With ωB97M-V//r2SCAN+rVV10, we obtain for the etch step *Hf + *OH + HCl(g) → *Hf-Cl + H2O(g) (HCl turning OH into H2O; once the site has reacted with 1 HCl) on bare m-HfO2(-111) surface (1.31 nm² surface cell) (remark: not checked against measurements; other bonds change too) an E_rxn, isolated reactants to isolated products of -0.20 eV, a best-site net reaction energy including product desorption, relative to the separated reactants of -0.27 eV and an energy of the desorbed gaseous product relative to its adsorbed state of 0.59 eV.
Calculations on the reaction COOH* → CO* + OH* on W(110) with rev-vdW-DF2 (remark: not checked against measurements) yield an energy change of the surface reaction, each species adsorbed on its own of -1.08 eV.